Simulation summary

Q: What does DFT (r2SCAN) give for K3Ag3ZnF8 in R-3m, No. 166?
A: The shortest Zn–F distance is 2.05 Å, the shortest Ag–F distance is 2.46 Å and the shortest K–F distance is 2.57 Å.

Task: estimate the DFT (r2SCAN) result for Na2Sr2MoO6 in C2/m, No. 12.
Answer: DOS effective mass m_d* of the conduction band 2.3 mₑ, conduction band effective density of states N_c at 300 K 8.9e+19 cm⁻³, gap to the next-higher conduction band 0.19 eV, hole effective mass m_p* 8.3 mₑ, density of states effective mass of holes 10 mₑ and effective valence band density of states (300 K) 8e+20 cm⁻³